Calculated properties

thermal ALD of Rh on Rh(100) from Rh(EtCp)(chd), then N2H4 (doses: 10 Pa for 2 s then 100 Pa for 10 s, with 5 s purges, chd: 1,3-cyclohexadiene) was studied in a mean-field microkinetic model on RPBE//rev-vdW-DF2 (worse than guessing on published processes) (remark: this model missed its lab check; the model has no sink for the precursor's carbon, so any that stays limits growth; no growth of Rh; that may be false, as this functional puts deposition too far uphill), where its net GPC (Rh, 100 °C) equals 0.00 atoms/nm², its net GPC (Rh, 200 °C) equals 0.00 atoms/nm², its net GPC (Rh, 300 °C) equals 0.00 atoms/nm² and its net GPC (Rh, 400 °C) equals 0.00 atoms/nm².